When an Y₃CuZn₂(101) slab (space group P4/mmm) (slab thickness = 13.2 Å) is calculated with BEEF-vdW, the theoretical band gap is 0.00 eV.

When Y₂Pd₂Pt₄Si (space group C2/m) is calculated with PBEsol+DMFT, the theoretical band gap is 0.00 eV.